First-principles data

hybrid DFT (HSE06) predicts that a two-dimensional structure of InGeTe3 has an ionization potential of 5.7 eV.